HSE predicts that PdPbBr$_{6}$ (C2/c, #15) has a calculated E$_{g}$^dir of 1.70 eV, a calculated band gap including spin-orbit coupling of 1.56 eV and a calculated E$_{g}$^dir (with SOC) of 1.56 eV.
HSE gives GdTbO2S (P3m1) (remark: 4f levels left out) a calculated E$_{g}$^dir of 4.26 eV.